Calculated properties

| Crystal | Space group | Functional | Result |
|---|---|---|---|
| Li3Ag(NO3)4 | #155 | DFT-r2SCAN | average volume of lithium atoms by Bader partitioning 3.2 Å³; average volume of silver atoms by Bader partitioning 17.7 Å³; average volume of nitrogen atoms by Bader partitioning 5.4 Å³; average volume of oxygen atoms by Bader partitioning 13.4 Å³ |
| rock-salt SrPo | - | r²SCAN+rVV10 | average volume of strontium atoms by Bader partitioning 21.3 Å³; average volume of polonium atoms by Bader partitioning 57.7 Å³ |
| MgIn2IrO6 | #146 | DFT-r2SCAN | average volume of magnesium atoms by Bader partitioning 4.7 Å³; average volume of indium atoms by Bader partitioning 12.1 Å³; average volume of iridium atoms by Bader partitioning 12.2 Å³; average volume of oxygen atoms by Bader partitioning 12.5 Å³ |
| Ca4CrCo2C5 | C2/m | DFT-r2SCAN | average volume of calcium atoms by Bader partitioning 14.0 Å³; average volume of chromium atoms by Bader partitioning 18.4 Å³; average volume of cobalt atoms by Bader partitioning 20.5 Å³; average volume of carbon atoms by Bader partitioning 15.7 Å³ |